{"compound": "otherwise clean GaN(10-10)", "system": "reaction GaCl2* → GaCl* + Cl* (decomposition of an adsorbed fragment; the group's Cl moves to a surface N atom that is two bonds from its site, and its Ga atom bonds to a surface Ga atom that is three or more bonds from its site) at two bonded surface atoms (Ga-H and N-GaCl2), 1.32 nm² cell", "method": "r2SCAN+rVV10", "remark": "the surface rearranged as it relaxed", "Cl-N distance at the transition state (a bond that the reaction forms) [Å]": 2.02, "Ga-Ga distance at the transition state (a bond that the reaction forms) [Å]": 2.48, "Ga-Cl distance at the transition state (a bond that the reaction breaks) [Å]": 2.76, "lower bound on the transition state's imaginary frequency [cm-1]": 567}